Calculated properties

[r2SCAN+rVV10] Ba2C12La3Pt4Rb3Zn4 [P-3m1, #164]: formation enthalpy = -0.4 eV/atom
[DFT-r2SCAN] Ta31CuC32 [Pm-3m], no spin: formation enthalpy = -0.6 eV/atom
[DFT-r2SCAN] TaMnGa4Al2 [P4/nmm]: formation enthalpy = -0.1 eV/atom
[DFT-r2SCAN] LaNiIrAs2 [P4/nmm]: formation enthalpy = -0.9 eV/atom
[DFT-r2SCAN] CsOSc2SeTe [P4mm, #99]: formation enthalpy = -2.2 eV/atom
[SCAN] Bi4C3Pb2Zr6 [C2/m, #12]: formation enthalpy = -0.6 eV/atom
[DFT-r2SCAN] Ni14IrZn5N4 [P4/m]: formation enthalpy = -0.2 eV/atom
[r2SCAN+rVV10] NaPSn [P21/c, #14]: formation enthalpy = -0.3 eV/atom
[HSE06+D3] Se4Sn3TeW [Pc, #7]: formation enthalpy = -0.5 eV/atom
[DFT-r2SCAN] monoclinic GaS2Tl [C2/c, #15]: formation enthalpy = -0.8 eV/atom
[DFT-r2SCAN] Cd3MnPd4 [P21/m, #11]: formation enthalpy = -0.5 eV/atom
[HSE06+D3] Mg5SeTe4 [R3m, #160]: formation enthalpy = -1.1 eV/atom
[DFT-r2SCAN] BaHf2TiN4 [R-3m]: formation enthalpy = -1.6 eV/atom
[r2SCANh] Ge2Sb4Sr3 [Cc, #9]: formation enthalpy = -0.8 eV/atom
[DFT-r2SCAN] HfTi4Ni15 [P63/mmc]: formation enthalpy = -0.5 eV/atom
[DFT-r2SCAN] F2Mg7O6 [P-3m1, #164]: formation enthalpy = -3.1 eV/atom
[r2SCAN+rVV10] AuK2Na [Cmcm, #63]: formation enthalpy = -0.1 eV/atom
[DFT-r2SCAN] InLiMgO6Te [R3, #146]: formation enthalpy = -1.9 eV/atom
[DFT-r2SCAN] Ge4MgO16Zn7 [P2/m, #10]: formation enthalpy = -1.8 eV/atom
[DFT-r2SCAN] Ca6CrFeN6 [R3, #146]: formation enthalpy = -1.0 eV/atom
[DFT-r2SCAN] BCScTa [Cmcm, #63]: formation enthalpy = -0.7 eV/atom
[DFT-HSE06] Ac2O3 [P-3m1, #164]: formation enthalpy = -3.4 eV/atom
[DFT-r2SCAN] OTi [R-3, #148]: formation enthalpy = -2.7 eV/atom; vs lab value: OTi (phase not stated): formation enthalpy -526.28 kJ/mol (298 K)
[DFT-r2SCAN] AgCdMgSe4Tl [P-42c, #112], spin-paired calculation: formation enthalpy = -0.7 eV/atom